Simulation summary

DFT-PBEsol run on WGeSi, thin (110)-oriented layer, thickness ~9 Å, Sn replacing the outermost Ge atoms finished: electronic DOS in a window of about ±0.2 eV centered on the Fermi energy = 0.709 states/eV per atom
DFT-PBEsol run on TaVP2 in C2, Fe incorporated on the vanadium sublattice (site 2 of 2), x_Fe = 11.1% (remark: doubtful: the moment doesn't fit the electron count, so bands are partly filled on this k-mesh) finished: net magnetic moment of the simulation cell (spin only) = 1.36 μB, largest local magnetic moment (spin contribution) = 1.058 μB
vdW-DF-C09 run on TiPtS2Se2 in P-3m1, Fe incorporated on the Pt sublattice, sublattice concentration 1/4 (remark: doubtful: it includes the strain energy of another functional's geometry) finished: substitution energy = 0.14 eV
HSE06@PBE run on beta-Ga2O3 in C2/m, (100) surface, 6.1 Å film finished: ionization potential = 8.41 eV
DFT-r2SCAN run on rock-salt GaAs in Fm-3m finished: bulk elastic modulus = 84 GPa [experimental value: GaAs (cubic, F-43m): bulk modulus = 75 GPa]
DFT-PBEsol run on TiNbO4 in P-421m finished: volume = 11.1 Å^3/atom
DFT-PBEsol run on Cd2PI in R3m, (11-20) surface, 8.7 Å film finished: CBM depth below vacuum = 3.95 eV
PET-OMAD-S (machine-learned potential) run on Co4GeSi3 in R3, neutral H interstitial, 32-atom cell, from the pure elements finished: energy of formation = 0.69 eV
PBEsol+D3(BJ) run on rock-salt CaTe in Fm-3m, (001) surface, 15.7 Å film finished: ionization potential = 4.62 eV
DFT (LDA) run on ordered Ge0.125Si0.875 in R3m, N incorporated on the Ge sublattice, sublattice concentration 1/4 (remark: doubtful: it includes the strain energy of another functional's geometry) finished: substitution energy = 0.74 eV
DFT (LDA) run on InAlPSb in R3m finished: a-axis length = 4.187 Å, cell length c = 20.92 Å
DFT (LDA) run on (110) ordered Hf0.5Zr0.5C surface in P4/mmm, 4.7 Å thin film (remark: doubtful) finished: electron work function = 3.45 eV